DFT results

At the LC-ωPBE level, a Pd_Cu center in Cu2B2S3Se (space group C2) (substitution level 1/8) shows a theoretical HOMO-LUMO gap of 6.095 eV, a cell spin magnetic moment of 1 μ_B and a maximum local spin moment of 0.618 μ_B.
At the DFT (PBEsol) level, Au substituting for Ag in Ca3Ag3As2Sb (space group P31m) (1 in 18) shows a theoretical HOMO-LUMO gap of 0.000 eV.
According to HSE06 hybrid DFT, In substituting for Mg (site 2 of 4) in Mg7ZnO8 (space group R-3m) (14.3% In) has a theoretical HOMO-LUMO gap of 0.000 eV.
At the TM level, a Ti_Ge center in rhombohedral germanium monotelluride (substitution level 1/16) shows a theoretical HOMO-LUMO gap of 0.000 eV.